| Formula | Space group | Case | Theory | Remark | Result |
|---|---|---|---|---|---|
| Ba₂CuO₂I | P2₁/m | - | r²SCAN+rVV10 | - | magnetization M 0.00 Bohr magnetons per atom |
| AlTi₃N₄ | Pm3̄m | dilute solid solution of hydrogen | r²SCAN | - | N-site substitutional solution enthalpy of H -0.60 eV; N-site substitutional solution enthalpy of H at solute saturation -0.22 eV; volume change per H atom substituting for N -1.0 Å³ |
| AgCd₂AlO₄ | I4̄2m | - | r²SCANh | - | formation energy per atom -1.64 eV atom⁻¹ |
| In₁₂Al₄O₂₄F | R3̄ | no spin | r²SCAN+rVV10 | - | volumetric mass density 6.59 g/cm^3; atomization energy per atom 5.01 eV atom⁻¹; density of states at the Fermi level 0.457 per eV per atom |
| Sc₅Ge₃ | P6₃/mcm | (101̄0) surface plane | r²SCAN | on the Sc side of (10−10), nearest to Sc | CH₄ dissociated-state energy with the fragments next to each other (r2SCAN meta-GGA) -1.70 eV |
| In3GaO6 | R-3 | - | r²SCAN | - | magnetization M 0.00 Bohr magnetons per atom |
| spiroffite (Mn₂Te₃O₈) | - | - | r²SCAN+rVV10 | - | magnetization M 0.00 Bohr magnetons per atom |
| Tb₂Zn₂Ga₃ | Cmcm | (112) surface plane | r²SCAN | - | E_surf 1.21 J/m^2 |
| Y12Co5Hg | Immm | - | r²SCAN | - | magnetization M 0.00 Bohr magnetons per atom |
| MnCo7 | Fm-3m | - | r²SCAN | - | mean formation energy of a set of vacancies 1.78 eV |
| Hf₅Ge₄ | Pnma | - | r²SCAN | - | shear elastic modulus 80 GPa; elastic modulus (E) 201 GPa |
| La₂O | P4/mmm | (110) surface plane | r²SCAN | - | work function 2.43 eV |
| Cs2TiW3O12 | R-3m | (0001) surface | the study of adsorption in HSE06+D4 (starting from r²SCAN's structures) | - | NH₃ adsorption energy (HSE06+D4) -1.53 eV |
| Pd3Bi2Te2 | C2/m | - | r²SCAN | - | magnetization M 0.00 Bohr magnetons per atom |
| SmPt₄Al₆ | P6̄m2 | (303̄1) surface plane | r²SCAN | - | E_surf 1.54 J/m^2 |
| chalcopyrite magnesium silicon arsenide | - | - | HSE06 with spin-orbit coupling where it matters, averaged at 300 K, over all directions | - | average hole effective mass (HSE06) 0.38 mₑ |